## Sc4Nb2In3N3 (space group C2/c)
r2SCAN results
electrons per atom (filled shells, In 5p): 2.3
band centre from the Fermi level (filled shells, In 5p): -2.69 eV
electrons per atom (filled shells, N 2p): 4.1
band centre from the Fermi level (filled shells, N 2p): -5.06 eV

## Tl2CeAg2Se4 (space group C2/m, monoclinic)
r2SCAN+rVV10 results
electrons per atom (filled shells, Ce 4f): 1.1
band centre from the valence band top (filled shells, Ce 4f): -0.90 eV
electrons per atom (filled shells, Se 4p): 4.5
band centre from the valence band top (filled shells, Se 4p): -2.19 eV

## Fr2LiTaS4 (space group Fddd)
r2SCAN+rVV10 results
electrons per atom (filled shells, Ta 5d): 3.7
electrons per atom (filled shells, S 3p): 4.8
band centre from the valence band top (filled shells, S 3p): -1.44 eV

## PdCu4Ag (space group Cmmm, orthorhombic)
r2SCAN results
electrons per atom (filled shells, Pd 4d): 9.5
band centre from the Fermi level (filled shells, Pd 4d): -2.76 eV
electrons per atom (filled shells, Cu 3d): 9.8
band centre from the Fermi level (filled shells, Cu 3d): -2.67 eV
electrons per atom (filled shells, Ag 4d): 9.8
band centre from the Fermi level (filled shells, Ag 4d): -5.07 eV

## Ra2Al2O5 (space group Ima2, orthorhombic)
r2SCAN results
electrons per atom (filled shells, Al 3p): 0.8
band centre from the valence band top (filled shells, Al 3p): -3.64 eV
electrons per atom (filled shells, O 2p): 5.3
band centre from the valence band top (filled shells, O 2p): -1.92 eV

## GaPSe2S2 (space group P1, triclinic)
r2SCAN+rVV10 results
electrons per atom (filled shells, Ga 4s): 1.0
band centre from the valence band top (filled shells, Ga 4s): -7.48 eV
electrons per atom (filled shells, Ga 4p): 1.7
electrons per atom (filled shells, P 3p): 2.9
electrons per atom (filled shells, Se 4p): 4.3
band centre from the valence band top (filled shells, Se 4p): -2.28 eV

## tetragonal TlInTe2 (space group I4/mcm)
r2SCAN+rVV10 results
electrons per atom (filled shells, Te 5s): 1.7
band centre from the valence band top (filled shells, Te 5s): -10.75 eV
electrons per atom (filled shells, Te 5p): 4.3
band centre from the valence band top (filled shells, Te 5p): -2.18 eV

## RbPaNpO6 (space group Imma, orthorhombic)
r2SCAN results
electrons per atom (filled shells, Rb 4p): 6.0
band centre from the valence band top (filled shells, Rb 4p): -10.21 eV
electrons per atom (filled shells, Pa 6d): 1.5
band centre from the valence band top (filled shells, Pa 6d): -3.36 eV
electrons per atom (filled shells, Pa 5f): 1.5
band centre from the valence band top (filled shells, Pa 5f): -2.10 eV

## A-type lutetium oxide (space group P-3m1, trigonal)
r2SCAN results
electrons per atom (filled shells, Lu 5d): 1.2
band centre from the valence band top (filled shells, Lu 5d): -2.85 eV
electrons per atom (filled shells, Lu 4f): 14
band centre from the valence band top (filled shells, Lu 4f): -1.91 eV
electrons per atom (filled shells, O 2p): 4.9
band centre from the valence band top (filled shells, O 2p): -2.22 eV

## Y2ScGaN (space group P4/mmm)
r2SCAN results
electrons per atom (filled shells, Ga 4p): 2.6
band centre from the Fermi level (filled shells, Ga 4p): -1.87 eV
electrons per atom (filled shells, N 2p): 4.2
band centre from the Fermi level (filled shells, N 2p): -4.27 eV

## ScCo2SiB (space group I4mm, tetragonal)
r2SCAN results
electrons per atom (filled shells, Sc 3d): 1.9
band centre from the Fermi level (filled shells, Sc 3d): -2.62 eV
electrons per atom (filled shells, Co 3d): 7.9
band centre from the Fermi level (filled shells, Co 3d): -2.15 eV
electrons per atom (filled shells, Si 3p): 3.0
band centre from the Fermi level (filled shells, Si 3p): -4.03 eV

## CuCrF5 (space group C2/c, monoclinic)
r2SCAN+U results
electrons per atom (filled shells, Cu 3d): 9.1
band centre from the valence band top (filled shells, Cu 3d): -3.61 eV
electrons per atom (filled shells, Cr 3d): 3.8
band centre from the valence band top (filled shells, Cr 3d): -2.15 eV
electrons per atom (filled shells, F 2p): 5.7
band centre from the valence band top (filled shells, F 2p): -3.75 eV

## Ba3Al2Ge4 (space group C2/m, monoclinic)
r2SCAN results
electrons per atom (filled shells, Ba 5p): 6.0
band centre from the Fermi level (filled shells, Ba 5p): -13.66 eV
electrons per atom (filled shells, Al 3p): 2.1
band centre from the Fermi level (filled shells, Al 3p): -3.67 eV
electrons per atom (filled shells, Ge 4s): 1.5
band centre from the Fermi level (filled shells, Ge 4s): -7.95 eV

## MnPO4·H2O (space group C2/c)
r2SCAN+U results
electrons per atom (filled shells, Mn 3d): 4.9
band centre from the valence band top (filled shells, Mn 3d): -3.29 eV
electrons per atom (filled shells, H 1s): 0.4
band centre from the valence band top (filled shells, H 1s): -7.50 eV
electrons per atom (filled shells, P 3p): 1.0
band centre from the valence band top (filled shells, P 3p): -5.45 eV

## Pd2AuTe3 (space group P-3m1, trigonal)
r2SCAN results
electrons per atom (filled shells, Pd 4d): 9.2
band centre from the Fermi level (filled shells, Pd 4d): -3.16 eV
electrons per atom (filled shells, Au 5d): 9.8
band centre from the Fermi level (filled shells, Au 5d): -3.50 eV
electrons per atom (filled shells, Te 5s): 1.8
band centre from the Fermi level (filled shells, Te 5s): -11.40 eV

## La2O2Te (lanthanum oxytelluride) (space group I4/mmm, tetragonal)
r2SCAN results
electrons per atom (filled shells, La 5d): 1.3
band centre from the valence band top (filled shells, La 5d): -3.30 eV
electrons per atom (filled shells, La 4f): 0.2
band centre from the valence band top (filled shells, La 4f): -2.56 eV
electrons per atom (filled shells, O 2p): 4.7
band centre from the valence band top (filled shells, O 2p): -3.31 eV

## CaIr2Al10 (space group Cmcm)
r2SCAN results
electrons per atom (filled shells, Ir 5d): 8.2
band centre from the Fermi level (filled shells, Ir 5d): -4.02 eV
electrons per atom (filled shells, Al 3p): 2.2
band centre from the Fermi level (filled shells, Al 3p): -4.41 eV

## MgPdZnIn (space group Pmmm, orthorhombic)
r2SCAN results
electrons per atom (filled shells, Pd 4d): 9.5
band centre from the Fermi level (filled shells, Pd 4d): -3.45 eV
electrons per atom (filled shells, Zn 3d): 10
band centre from the Fermi level (filled shells, Zn 3d): -7.93 eV
electrons per atom (filled shells, In 5s): 1.4
band centre from the Fermi level (filled shells, In 5s): -6.35 eV

## GeTeSe (space group Pmm2)
r2SCAN+rVV10 results
electrons per atom (filled shells, Ge 4s): 1.4
band centre from the Fermi level (filled shells, Ge 4s): -10.06 eV
electrons per atom (filled shells, Ge 4p): 2.4
electrons per atom (filled shells, Te 5s): 1.8
band centre from the Fermi level (filled shells, Te 5s): -11.56 eV
electrons per atom (filled shells, Te 5p): 4.1

## Mn2Co3Ge (space group Cmmm, orthorhombic)
r2SCAN results
electrons per atom (filled shells, Mn 3d): 5.7
band centre from the Fermi level (filled shells, Mn 3d): -2.18 eV
electrons per atom (filled shells, Co 3d): 7.9
band centre from the Fermi level (filled shells, Co 3d): -1.82 eV
electrons per atom (filled shells, Ge 4s): 1.4
band centre from the Fermi level (filled shells, Ge 4s): -9.72 eV

## LaNiPt2Al4 (space group R-3m)
r2SCAN results
electrons per atom (filled shells, La 5d): 2.2
band centre from the Fermi level (filled shells, La 5d): -1.81 eV
electrons per atom (filled shells, La 4f): 0.1
band centre from the Fermi level (filled shells, La 4f): -1.36 eV
electrons per atom (filled shells, Ni 3d): 9.0
band centre from the Fermi level (filled shells, Ni 3d): -2.24 eV

## C10H18CdO9 (space group C2/c, monoclinic)
r2SCAN+rVV10 results
electrons per atom (filled shells, Cd 4d): 10
band centre from the valence band top (filled shells, Cd 4d): -5.93 eV
electrons per atom (filled shells, H 1s): 0.5
band centre from the valence band top (filled shells, H 1s): -5.88 eV
electrons per atom (filled shells, C 2p): 2.7
band centre from the valence band top (filled shells, C 2p): -4.47 eV

## MgZrIn (space group Amm2, orthorhombic)
r2SCAN results
electrons per atom (filled shells, Zr 4d): 3.4
band centre from the Fermi level (filled shells, Zr 4d): -1.29 eV
electrons per atom (filled shells, In 5s): 1.3
band centre from the Fermi level (filled shells, In 5s): -5.79 eV
electrons per atom (filled shells, In 5p): 2.7
band centre from the Fermi level (filled shells, In 5p): -2.36 eV

## rhombohedral cesium lead fluoride
r2SCAN results
electrons per atom (filled shells, F 2p): 5.7
band centre from the valence band top (filled shells, F 2p): -3.24 eV

## LaPdGe2 (space group Immm)
r2SCAN results
electrons per atom (filled shells, La 5d): 2.2
band centre from the Fermi level (filled shells, La 5d): -2.68 eV
electrons per atom (filled shells, La 4f): 0.2
band centre from the Fermi level (filled shells, La 4f): -1.86 eV
electrons per atom (filled shells, Pd 4d): 9.2
band centre from the Fermi level (filled shells, Pd 4d): -3.72 eV

## Ba2P2S6 (barium hexathiohypodiphosphate) (space group P2_1/c, monoclinic)
r2SCAN+rVV10 results
electrons per atom (filled shells, Ba 5p): 6.0
band centre from the valence band top (filled shells, Ba 5p): -11.68 eV
electrons per atom (filled shells, P 3p): 2.9
electrons per atom (filled shells, S 3p): 4.8
band centre from the valence band top (filled shells, S 3p): -1.83 eV

## La4BBr5 (space group C2/m, monoclinic)
r2SCAN+rVV10 results
electrons per atom (filled shells, Br 4p): 5.3
band centre from the Fermi level (filled shells, Br 4p): -5.16 eV

## Rb2MgNp2Se6 (space group C2/m, monoclinic)
r2SCAN+rVV10 results
electrons per atom (filled shells, Rb 4p): 6.0
band centre from the valence band top (filled shells, Rb 4p): -10.48 eV
electrons per atom (filled shells, Np 6d): 2.3
electrons per atom (filled shells, Np 5f): 3.9
band centre from the valence band top (filled shells, Np 5f): -0.58 eV
electrons per atom (filled shells, Se 4p): 4.7

## Sc4PtGa3 (space group P4/mmm, tetragonal)
r2SCAN results
electrons per atom (filled shells, Ga 4p): 2.4
band centre from the Fermi level (filled shells, Ga 4p): -2.77 eV

## Gd3Lu13O24 (space group C2)
r2SCAN results
electrons per atom (filled shells, Gd 5d): 1.2
band centre from the valence band top (filled shells, Gd 5d): -2.54 eV
electrons per atom (filled shells, Gd 4f): 7.1
band centre from the valence band top (filled shells, Gd 4f): -2.00 eV
electrons per atom (filled shells, Lu 5d): 1.2
band centre from the valence band top (filled shells, Lu 5d): -2.55 eV

## Ni6In2AlSn3 (space group Pmm2)
r2SCAN results
electrons per atom (filled shells, Al 3p): 2.3
band centre from the Fermi level (filled shells, Al 3p): -3.79 eV
electrons per atom (filled shells, Sn 5s): 1.5
band centre from the Fermi level (filled shells, Sn 5s): -7.92 eV
electrons per atom (filled shells, Sn 5p): 2.7
band centre from the Fermi level (filled shells, Sn 5p): -3.83 eV

## LaPdCuGa2 (space group I-4m2, tetragonal)
r2SCAN results
electrons per atom (filled shells, Cu 3d): 9.7
band centre from the Fermi level (filled shells, Cu 3d): -3.07 eV
electrons per atom (filled shells, Ga 4s): 1.2
band centre from the Fermi level (filled shells, Ga 4s): -6.67 eV
electrons per atom (filled shells, Ga 4p): 2.3
band centre from the Fermi level (filled shells, Ga 4p): -2.48 eV